DFT-r2SCAN run on Ir₃RhFeB₃ (Pmmm, orthorhombic) finished: plasma frequency = 4.41 eV, rms Fermi velocity = 5.01 ×10⁵ m/s, resistivity times mean free path = 13.5 ×10⁻¹⁶ Ω m², lowest plasma frequency = 0.67 eV, highest plasma frequency = 5.60 eV, resistivity times mean free path along best axis = 8.56 ×10⁻¹⁶ Ω m²
DFT-r2SCAN run on Nb₃CS₃ (P2₁/m, monoclinic) finished: plasma frequency = 2.72 eV, rms Fermi velocity = 3.90 ×10⁵ m/s, resistivity times mean free path = 29.6 ×10⁻¹⁶ Ω m², lowest plasma frequency = 1.05 eV, highest plasma frequency = 4.44 eV, resistivity times mean free path along best axis = 12.2 ×10⁻¹⁶ Ω m²
r2SCAN+rVV10 run on Bi₂Eu₃S₄F₄ (I4/mmm, tetragonal) finished: plasma frequency = 2.93 eV, rms Fermi velocity = 2.08 ×10⁵ m/s, resistivity times mean free path = 31.4 ×10⁻¹⁶ Ω m², lowest plasma frequency = 0.11 eV, highest plasma frequency = 3.58 eV, resistivity times mean free path along best axis = 21.1 ×10⁻¹⁶ Ω m²
DFT-r2SCAN run on Bi₂Pt₇YP₂ (I4/mmm, tetragonal) finished: plasma frequency = 3.98 eV, rms Fermi velocity = 6.50 ×10⁵ m/s, resistivity times mean free path = 21.6 ×10⁻¹⁶ Ω m², lowest plasma frequency = 3.45 eV, highest plasma frequency = 4.21 eV, resistivity times mean free path along best axis = 19.6 ×10⁻¹⁶ Ω m²
r2SCAN+rVV10 run on Bi₂SnAu₄Sb (I4/mmm, tetragonal) finished: plasma frequency = 7.98 eV, rms Fermi velocity = 12.0 ×10⁵ m/s, resistivity times mean free path = 9.79 ×10⁻¹⁶ Ω m², lowest plasma frequency = 6.76 eV, highest plasma frequency = 8.52 eV, resistivity times mean free path along best axis = 8.65 ×10⁻¹⁶ Ω m²
DFT-r2SCAN run on Pd₄EuK (F4̄3m, cubic) finished: plasma frequency = 3.06 eV, rms Fermi velocity = 2.69 ×10⁵ m/s, resistivity times mean free path = 18.4 ×10⁻¹⁶ Ω m², spin polarisation of current = -18 %
r2SCAN+rVV10 run on 2H-NbS2 (P63/mmc) finished: plasma frequency = 4.17 eV, rms Fermi velocity = 4.64 ×10⁵ m/s, resistivity times mean free path = 14.1 ×10⁻¹⁶ Ω m², lowest plasma frequency = 1.81 eV, highest plasma frequency = 4.95 eV, resistivity times mean free path along best axis = 10.2 ×10⁻¹⁶ Ω m²
DFT-r2SCAN run on Zn₂Ni₂NbTi₂ (R3̄m, rhombohedral) finished: plasma frequency = 3.49 eV, rms Fermi velocity = 3.28 ×10⁵ m/s, resistivity times mean free path = 14.0 ×10⁻¹⁶ Ω m², lowest plasma frequency = 3.43 eV, highest plasma frequency = 3.59 eV, resistivity times mean free path along best axis = 13.4 ×10⁻¹⁶ Ω m²
DFT-r2SCAN run on GaPtRuTi (I4̄m2, tetragonal) finished: plasma frequency = 4.82 eV, rms Fermi velocity = 7.08 ×10⁵ m/s, resistivity times mean free path = 15.1 ×10⁻¹⁶ Ω m², lowest plasma frequency = 1.80 eV, highest plasma frequency = 7.95 eV, resistivity times mean free path along best axis = 5.60 ×10⁻¹⁶ Ω m²
r2SCAN+rVV10 run on Ba₃Ge₂Bi₂ (Immm, orthorhombic) finished: plasma frequency = 2.51 eV, rms Fermi velocity = 4.45 ×10⁵ m/s, resistivity times mean free path = 39.8 ×10⁻¹⁶ Ω m², lowest plasma frequency = 1.53 eV, highest plasma frequency = 3.40 eV, resistivity times mean free path along best axis = 27.0 ×10⁻¹⁶ Ω m²
DFT-r2SCAN run on RhNiMgGe (F4̄3m, cubic) finished: plasma frequency = 5.61 eV, rms Fermi velocity = 4.65 ×10⁵ m/s, resistivity times mean free path = 8.10 ×10⁻¹⁶ Ω m²
r2SCAN+U run on CeCu3Cr4O12 (Im-3) finished: plasma frequency = 0.46 eV, rms Fermi velocity = 0.98 ×10⁵ m/s, resistivity times mean free path = 247 ×10⁻¹⁶ Ω m², spin polarisation of current = 89 %